Within DFT (r2SCAN), the (110) facet of Ag₂MgGaF₇ weberite (top layer half a plane of F, then F and F) is found to have a mean surface energy of 0.65 J/m², a filled surface states above valence top of 0.42 eV and a mean tensile surface stress averaged over directions of 1.0 N/m.

The (110) surface of NdMgSn (I4/mmm) (ending in NdSn over Mg and, on the other side, ending in Mg over NdSn) was studied in DFT (r2SCAN), where its mean surface energy equals 0.96 J/m² and its mean tensile surface stress averaged over directions equals 0.6 N/m.

Within DFT (r2SCAN), the (100) facet of Zr₂PdSb₃ (P4̄m2) (top layer ZrSb₂, then ZrPdSb and, on the other side, top layer ZrPdSb, then ZrSb₂) is found to have a mean surface energy of 1.30 J/m² and a mean tensile surface stress averaged over directions of 0.6 N/m.

The (33-1) surface of Mg2HgTe3 (Cc) (ending in Mg2HgTe3 over Mg2HgTe3) was studied in r2SCAN+rVV10, where its mean surface energy equals 0.39 J/m² and its mean tensile surface stress averaged over directions equals 0.2 N/m.

The (100) facet of Zr₆Pt₇Al₁₆ (Fm3̄m) (top layer 4 Al, then Zr and, on the other side, top layer 4 Al, then Zr₄Pt₃) was studied in DFT (r2SCAN), where its mean surface energy equals 1.93 J/m² and its mean tensile surface stress averaged over directions equals 0.6 N/m.

The (0001) surface of Zr5C4O (R-3m) (ending in Zr over C and, on the other side, ending in O over Zr) was studied in DFT (r2SCAN), where its mean surface energy equals 1.58 J/m² and its mean tensile surface stress averaged over directions equals -0.2 N/m.

The (001) surface of Sc5Al (Cmmm) (ending in Sc2Al over 3 Sc and, on the other side, ending in 3 Sc over Sc2Al) was studied in DFT (r2SCAN), where its mean surface energy equals 1.23 J/m² and its mean tensile surface stress averaged over directions equals 1.1 N/m.

Within r2SCAN+rVV10, the (011) facet of (O₂)PdF₅ (P1) (top layer F, then F and O₂PdF) (remark: The work function lies outside the usual range, so it may be wrong) is found to have a mean surface energy of 0.17 J/m² and a mean tensile surface stress averaged over directions of -0.1 N/m.

The (101) facet of GaAlTeO₆ (P4₂nm) (top layer O, then Al and, on the other side, top layer O, then Ga, O, O and Te) was studied in DFT (r2SCAN), where its mean surface energy equals 1.36 J/m² and its mean tensile surface stress averaged over directions equals -0.7 N/m.

Within DFT (r2SCAN), the (101) facet of Sc₂MgPd₄Al (P4/mmm) (top layer half a plane of Pd, then 2 Sc, 2 Pd and MgAl and, on the other side, top layer half a plane of Pd, then MgAl, 2 Pd and 2 Sc) is found to have a mean surface energy of 1.49 J/m² and a mean tensile surface stress averaged over directions of 1.4 N/m.

Within DFT (r2SCAN), the (210) surface of Mg2NiRh5B2 (P4/mbm) (ending in Mg over NiRh (out of NiRh3) and Mg and, on the other side, ending in Mg over 2 Rh (out of NiRh3) and Mg) is found to have a mean surface energy of 2.08 J/m² and a mean tensile surface stress averaged over directions of 1.5 N/m.

The (100) surface of TbZn (Pm-3m) (ending in Tb over Zn and, on the other side, ending in Zn over Tb) was studied in DFT (r2SCAN), where its mean surface energy equals 1.36 J/m² and its mean tensile surface stress averaged over directions equals 1.1 N/m.